First-principles data

Crystal & Space group & System & Method & Result \\
\hline
WZrSi2O8 & Pm & - & CHGNet 0.3.0 (machine-learned potential) & volume per atom 10.3 Å³/atom \\
alpha-BaSnP2O8 & - & -4.5% uniaxial strain along [010] & vdW-DF-C09 & electron effective mass m* 0.70 m0 \\